| Crystal | Symmetry | System | Functional | Result |
|---|---|---|---|---|
| Ag1 Ge2 O48 Si21 | P1, triclinic | - | r²SCAN | net magnetization 0.0 μB per atom |
| Pt3 Sc2 Sr1 | P4/mmm, tetragonal | - | r²SCAN | incompressibility 104 GPa |
| Ga2 Ge1 Mg1 N4 | I-42m, tetragonal | oxygen interstitial defect | the study of a defect (r2SCAN, against HSE06's band edges) | E_f(defect) at EF = (EV + EC)/2 for the most favorable chemical potentials 6.44 eV; interstitial E_f at EF = Eg/2 (elemental chemical potential) 1.37 eV |
| As26 Ga27 N1 | P1, triclinic | - | HSEsol | cell volume per atom 22 Å³/atom |
| ScNi4Au | F-43m | (211) surface | r²SCAN | E_surf 2.1 J m⁻² |
| M'-lutetium orthotantalate | P2/c, monoclinic | - | r2SCANh | E_form -3.5 eV/atom |
| Ga1 Ge1 O3 | P-31m, trigonal | - | HSE06 | cell volume per atom 12 Å³/atom |
| Hf3 Y1 | Pm-3m, cubic | (100) surface plane | r²SCAN | E_surf 1.3 J m⁻² |